Calculated properties

We ran PET-OMAD-S (machine-learned potential) on the (110) face of ordered Ta₀.₂Nb₀.₈Ru in P4/m, #83 (10.1 Å thick) and found that its surface energy is 2.48 J/m². We ran HSE12s on the (001) face of Nb-Rh compound NbRh₈ in I4/mmm, #139 (3.8 Å thick) (remark: doubtful: it includes the strain energy of another functional's geometry) and found that its surface energy is 2.74 J/m². When the (001) face of Ni-Al compound NiAl₁₂ in Im3̄, #204 (11.2 Å thick) is calculated with HSE06 (remark: doubtful: it includes the strain energy of another functional's geometry), the surface energy is 0.96 J/m². We ran PBEsol on the (100) face of RbLiWO₄ (rubidium lithium tungsten oxide) in I4̄, #82 (8.6 Å thick) and found that its surface energy is 0.29 J/m². When the (110) face of Ti-Nb-Rh compound Ti₂NbRh₃ in P4/mmm, #123 (8.2 Å thick) is calculated with rMS-RPBEl (remark: doubtful: it includes the strain energy of another functional's geometry), the surface energy is 2.05 J/m². When the (100) face of Fe-Ni compound Fe₄Ni₅ in I4/mmm, #139 (7.5 Å thick) is calculated with EAM (force field), the surface energy is 2.00 J/m². When the (101̄0) face of Sc-Rh-Cu compound Sc₃Rh₄Cu in R3̄m, #166 (6.4 Å thick) is calculated with r²SCAN+SOC (remark: doubtful: it includes the strain energy of another functional's geometry), the surface energy is 2.03 J/m². We ran HSE06 on the (100) face of BaPd₂P₄ (barium palladium phosphide) in I4/mmm, #139 (13.6 Å thick) (remark: doubtful: it includes the strain energy of another functional's geometry) and found that its surface energy is 0.46 J/m². We ran r²SCAN on the (100) face of In₃P₂As in Pmn2₁, #31 (6.3 Å thick) and found that its surface energy is 0.71 J/m². When the (110) face of Cs₂ScAgF₆ (cesium scandium silver fluoride) in Fm3̄m, #225 (6.3 Å thick) is calculated with r²SCAN, the surface energy is 0.36 J/m². When the (010) face of Mg-Pt-Pd compound MgPtPd₄ in Cmmm, #65 (17.4 Å thick) is calculated with HISS (remark: doubtful: it includes the strain energy of another functional's geometry), the surface energy is 1.43 J/m². When the (100) face of MgRb₂ClBr₃ in Immm, #71 (10.0 Å thick) is calculated with PBEsol, the surface energy is 0.18 J/m². We ran r²SCAN on the (110) face of Fr₂ScInCl₆ (francium scandium indium chloride) in Fm3̄m, #225 (15.4 Å thick) and found that its surface energy is 0.13 J/m². We ran r²SCAN+SOC on the (010) face of Pd-Au-Ag compound Pd₅Au₄Ag₂ in P1̄, #2 (14.5 Å thick) (remark: doubtful: it includes the strain energy of another functional's geometry) and found that its surface energy is 1.46 J/m². We ran EAM (force field) on the (001) face of Fe-Pd compound Fe₂Pd₇ in Fmmm, #69 (11.6 Å thick) and found that its surface energy is 1.71 J/m². When the (100) face of ordered HgSn₀.₅Si₀.₅As₂ in I4̄, #82 (12.0 Å thick) is calculated with PBEsol, the surface energy is 0.52 J/m². We ran r²SCAN on the (110) surface of Zr5RhZn4 in P4/mmm (9.4 Å film) and found that its surface energy is 1.78 J/m². When the (112̄0) face of Pt-Au-Zn compound Pt₂AuZn₇ in P3m1, #156 (4.3 Å thick) is calculated with r²SCAN+D3(BJ)-ATM+SOC (remark: doubtful: it includes the strain energy of another functional's geometry), the surface energy is 1.09 J/m². When the (001) surface of Li2TeS3 in P21/c (3.8 Å film) is calculated with r²SCAN (remark: doubtful: it includes the strain energy of another functional's geometry), the surface energy is 0.20 J/m². We ran HSE06 on the (100) face of ordered Mg₀.₂Cd₀.₄Hg₀.₄S in Imm2, #44 (6.2 Å thick) and found that its surface energy is 0.39 J/m². We ran mBEEF on the (010) surface of Ta2NbP in Cmcm (14.4 Å film) (remark: doubtful: it includes the strain energy of another functional's geometry) and found that its surface energy is 2.63 J/m². When the (110) face of Zr-Co-Ni-Sn compound ZrCoNiSn in F4̄3m, #216 (6.6 Å thick) is calculated with MACE-MPA-0 (machine-learned potential), the surface energy is 1.33 J/m². We ran rMS-RPBEl on the (010) surface of Y2Cr2C3 in C2/m (8.4 Å film) (remark: doubtful: it includes the strain energy of another functional's geometry) and found that its surface energy is 1.94 J/m². We ran MACE-MPA-0 (machine-learned potential) on the (001) face of ScNiP (scandium nickel phosphide) in Pnma, #62 (10.5 Å thick) and found that its surface energy is 1.82 J/m².